Computed values

formula & symmetry & system & theory & remark & result \\
\hline
elementary step CHCHO* + * → C2H2* + O* on Ir(111) & - & - & harmonic transition-state theory on rev-vdW-DF2 & this method missed its lab check on barriers & log10(kf/s⁻¹) at 200 °C -1.1; log10(kf/s⁻¹) at 300 °C 1.4; log10(kf/s⁻¹) at 400 °C 3.1; log10 of the reverse rate constant in s⁻¹ at 300 °C, per site at unit coverages 0.4 \\
gaseous NiF2 & - & name: nickel difluoride & B2GP-PLYP-D3(BJ)//ωB97X-D3(BJ) & not checked against measurements; spin-contaminated & vertical electron affinity 2.06 eV; EA_ad 2.16 eV; vertical photodetachment energy of the anion 2.37 eV \\
Ge DB (back bonds: 2 Ge, 1 O) + H near the Al2O3/Ge(001) interface & - & depth 0.2 Å in the Ge, lower (001) face against Al2O3, interface 2 & HISS & one site in one model; a lower structure may be missing; not checked against measurements & binding energy of H relative to a free H atom (positive if bound), charge state 0 before and after binding 3.03 eV; H detachment energy to a free atom (electron chemical potential at the Ge valence band top, positive if bound) 2.53 eV; binding energy Eb with respect to a free H atom (EF at Ge mid-gap, Eb > 0 if bound) 3.00 eV; BE relative to gas-phase atomic H (EC − EF = 0 in Ge, positive = favorable binding) 2.54 eV \\
polar o-phase (Pca21) Hf0.5Zr0.5O2 (011) film with 8 layers of metal ions and vacuum on both sides & - & [001] polar axis, Hf and Zr on alternating atomic planes, H2O adsorbed on both surfaces at 2 per 37 Å² each & r2SCAN+rVV10 & not checked against measurements; it may have no barrier to the lower form; only metastable & mean nearest-neighbor cation–anion distance in cation layer 7 from the polarization's positive face 2.127 Å; mean nearest-neighbor cation–anion distance in cation layer 8 from the polarization's positive face 2.125 Å \\
Cu (copper) & Fm-3m & (111) cleavage through a layer of substitutional Pb on Cu sites, Pb areal density 4.52 nm⁻², i.e. 1 per 4 in-plane primitive cells, uncharged cell, interlayer spacing 2.06 Å at the cut & PBEsol on rescaled r2SCAN geometries & not checked against measurements & change in unrelaxed cleavage energy per Pb atom with respect to the pristine crystal -1.52 eV; critical stress σc for rigid cleavage, estimated at the r²SCAN peak-stress opening 16.2 GPa; relative shift of the maximum traction from the pure-crystal value, estimated at the opening of maximum traction in r2SCAN -31.7 % \\
Hf0.5Zr0.5O2:Ba (Pca2₁, 9.38% cation-site substitution, 4.69% of O sites vacant for charge balance) & - & unstressed, disorder represented by a single Zr15Hf14Ba3O61 quasirandom cell & r2SCAN+rVV10 & a more distorted form of the stress-free polar phase is lower & V/N_cation 34.76 Å3; average polar anion displacement relative to the fluorite structure 0.264 Å \\
gaseous HCO & - & name: formyl radical & PBE0-D3(BJ)//ωB97X-D3(BJ) & not checked against measurements & vertical IE 9.68 eV; EA_ad 0.22 eV; vertical photodetachment energy of the anion 0.54 eV \\
InGaZnO4 (IGZO) & P2/m & nitrogen substituting for oxygen paired with fluorine substituting for oxygen (N_O–F_O), Ga and Zn ordered in rows, charge +1, spin 1/2, on the O site with 2 Ga and 2 Zn at a mean 2.03 Å and the O site with 3 In and 1 Zn at a mean 2.12 Å, about Cs symmetry, nucleus: Zn with 4 O at 1.94 to 2.02 Å, 2.57 Å from the atom with the most spin & PBEsol on HSE06 geometries & the isotropic part lacks core polarization & ⁶⁷Zn isotropic hyperfine interaction A_iso -11.4 MHz; b(⁶⁷Zn) (hyperfine convention A∥ = a + 2b) 2.89 MHz \\
pre-reaction complex of the gas-phase reaction MoCl5 + Si(O)(OSiH3)2 → Mo(OSiCl(OSiH3)2)Cl4 & - & doublet; second reactant: a molecular model of a silanone, which is an Si=O; surface modeled: silica & ωB97M-V//ωB97X-D3(BJ) & not checked against measurements & ΔH(298 K) relative to separated reactants -50.6 kJ/mol \\
bare (0001) face of ruthenium & - & reaction HfCpCl3 → C5H4Cl3Hf* + H* (by C-H scission; HfCpCl3 = trichloro(cyclopentadienyl)hafnium) at a full inhibitor layer of acetylacetone (enol) (bound by Hacac → C5H7O2* + ½ H2; 2.5 per nm²), 1.57 nm² surface unit cell, gas-phase pressure of 10 Pa & transition-state theory on optB88-vdW//r2SCAN+rVV10 & not checked against measurements; the inhibitors move aside, over an unknown barrier; with estimated vibrations & Arrhenius Ea of the reaction from the adsorbed state at 250 °C 0.76 eV; decadic logarithm of the rate coefficient in s⁻¹ for reaction out of the adsorbed state at 250 °C 4.7; common logarithm of the rate coefficient for the reverse process (per second) at 250 °C 4.3; log10 γ (γ = reaction probability per collision) at 250 °C -5.9 \\
gaseous HfF4(AsH3) & - & - & PBE0-D3(BJ) & - & min. d(Hf-F) (central atom–ligand) 1.892 Å; longest Hf-F bond length, centre to ligand 1.903 Å; Hf-As bond distance, center to ligand 3.067 Å; IAO atomic charge at the Hf centre 1.88 e; Q_Bader of the central Hf 2.79 e \\
gas-phase EI fragmentation pathway SnHBr2 + e⁻ → SnBr2 + H⁺ + 2e⁻ & - & - & CCSD(T)//ωB97X-D3(BJ) & not checked against measurements & 0 K thermochemical limit for the reaction 14.67 eV \\
TaCl5 on clean RuAl(110) & - & adsorbed as the whole molecule, 1.00 per square nanometre & r2SCAN+rVV10 & at best metastable, as a reacted form is lower in r2SCAN+rVV10 & shortest Ta-Al bond length between adsorbate and surface 2.62 Å; shortest Cl-Ru bond length between adsorbate and surface 2.40 Å; largest change in Ta–Cl bond distance upon adsorption 0.156 Å \\
amorphous In-Ga oxide (In:Ga = 1:2) & - & In atom (bonded to 4 O and 1 H; to 5 O without the defect; 1.98 Å from the defect) at interstitial H (charge -1; as H on metal; nearest metals In at 1.8 Å, In at 2.0 Å, Ga at 2.8 Å, In at 3.0 Å and In at 3.6 Å) & LAK on r2SCAN geometries & such values missed their lab check, which had only other elements; a learned potential made the glass; usually not the lowest form at this charge; includes a lasting rearrangement of the glass & C_Q (e²qQ/h) of ¹¹⁵In -177 MHz \\
insertion In(CH3)3(g) + SiCl2(g) → In(SiCl2CH3)(CH3)2(g) & - & - & ωB97X-D3(BJ) & - & entropy of reaction at 298 K and 1 bar -161.3 J/(mol K); ΔZPVE from reactants to products 9.6 kJ/mol \\
amorphous SiO2 film surface with an areal OH density of 4.1/nm² & - & reaction O-[C3H9Si]* + MoCp2H2 → O-MoH(C5H5)2* + [C3H9Si]H (MoCp2H2 = bis(cyclopentadienyl)dihydridomolybdenum) at a full inhibitor layer of (dimethylamino)trimethylsilane (bound by SiMe3(NMe2) + H* → SiC3H9* + C2H7N; 2.8 per nm²), 1.45 nm² surface unit cell, gas-phase pressure of 10 Pa & transition-state theory on r2SCAN+rVV10 & not checked against measurements; a spectator ligand has slipped on or left its metal; one patch of a glass that a learned potential made; the slab has a lower form; with estimated vibrations & Arrhenius Ea of the reaction from the adsorbed state at 250 °C 3.56 eV; log10 of the first-order pre-exponential factor for reaction of the adsorbed species in s⁻¹ at 250 °C 12.7; decadic logarithm of the rate coefficient in s⁻¹ for reaction out of the adsorbed state at 250 °C -21.6; common logarithm of the rate coefficient for the reverse process (per second) at 250 °C -3.7; log10 γ (γ = reaction probability per collision) at 250 °C -34.0 \\